DFT results

monoclinic LiAsSe2 in C2/m, (110) surface plane, 16.2 Å slab / r²SCAN (remark: doubtful: the cells may differ in a second way, such as a distortion that only some of them made, so their differences needn't come from the stated change) / surface energy 0.1 J/m2
rhombohedral NaYS2 in R-3m, (11-20) surface plane, 8.0 Å slab / HSE06@PBE / electron affinity 2.1 eV
tetragonal IrCuAl4 in I422, (100) surface plane, 9.1 Å slab / PBE / work function 4.2 eV
HfSn3S4Se4, sheet / PBEsol / electron effective mass 0.36 m_e
orthorhombic ordered Hf0.5Ti0.5VO4 in C222 / TPSS / density of states within about 0.4 eV of the Fermi level 0.419 states/eV per atom / spin polarisation near the Fermi level 95.55 % / largest spin moment on one atom 0.996 μB
monoclinic AgAl3 in C2/m, (001) surface plane, 5.0 Å slab / EAM (force field) / surface energy 1.1 J/m2
InGa2Al3As6 in Cm, (010) surface, 18.3 Å film / WC / electron affinity 4.2 eV
trigonal ordered In0.5Al0.5P0.5As0.5 in P3m1, (11-20) surface plane, 8.2 Å slab / HSE06 / ionization potential 5.9 eV
orthorhombic Fe3NiSi2 in Amm2 / PBEsol / volume 11 Å³/atom
monoclinic Nb6C5 in C2/m, (110) surface, 9.0 Å film / BLYP (remark: doubtful: it includes the strain energy of another functional's geometry) / surface energy 2.3 J/m2
cubic CoMgCr4O8 in F-43m / r²SCAN (remark: not the ground state) / largest spin moment on one atom 2.913 μB
In2GaSbAs2 in P3m1, (11-20) surface, 6.6 Å film / HSE06 / electron affinity 4.3 eV
ordered GaSe0.5S0.5, 2D slab / PBE+D3 (remark: doubtful) / ionization potential 5.6 eV
tetragonal ordered AgIn0.5Al0.5Se2 in I-4 / PBEsol / formation energy -0.5 eV/atom
MnCu5 in P2/m / PBE / lattice constant a 4.487 Å / lattice constant b 2.612 Å / lattice constant c 6.358 Å / density 8.304 g/cm³ / mean distance to the nearest neighbour 2.580 Å / β of the conventional cell 90.44 °
PdNiGe2 in Pmc21, (010) surface, 11.9 Å film / PET-OMat-S (machine-learned potential) / surface energy 1.3 J/m2
orthorhombic Cs6Cl5Br in Cmmm, neutral chlorine-site vacancy (V_{Cl}) (site 2 of 3), 24-atom supercell / PBE0 / calculated widest gap near the Fermi level 5.025 eV / calculated gap between filled and empty levels 0.000 eV
trigonal TaSiC2 in P3m1, (11-20) surface plane, 6.4 Å slab / PBEsol / surface energy 2.2 J/m2
HfMoN2 in P-6 / PBEsol / formation energy -1.2 eV/atom
rhombohedral SiC in R-3m / MACE-MPA-0 (machine-learned potential) / formation energy 0.1 eV/atom [lab value: SiC (phase not stated): formation enthalpy -66.2 kJ/mol (298 K)]
γ-Ni, (111) surface plane, 4.0 Å slab / PBE / work function 5.1 eV [lab value: work function 5.35 eV (fcc, single crystal, (111) face, photoemission)]
hexagonal ZnLa2P2Te in P-6m2 / PET-OMat-S+D3(BJ) (machine-learned potential) / formation energy -1.0 eV/atom
trigonal NiCuAl in P3m1, (11-20) surface plane, 8.0 Å slab / r²SCAN (remark: doubtful: it includes the strain energy of another functional's geometry) / surface energy 1.8 J/m2
rhombohedral ordered Ge1.5Si1.5N4 in R3, carbon at the nitrogen position (C_{N}) (next to 1 Ge and 2 Si), 6.25% C substitution / HSE06@PBE / calculated gap between filled and empty levels 2.214 eV / net spin moment of the cell 1 μB / largest spin moment on one atom 0.225 μB